First-principles data

SrAg₂Al₂ in I4/mmm was studied in LDA (remark: doubtful: it includes the strain energy of another functional's geometry), where its formation energy equals -0.28 eV/atom. ordered In₀.₅Ga₀.₅Al₅N₅As in P1 was studied in HSE06 (remark: doubtful: it includes the strain energy of another functional's geometry), where its formation energy equals -0.98 eV/atom.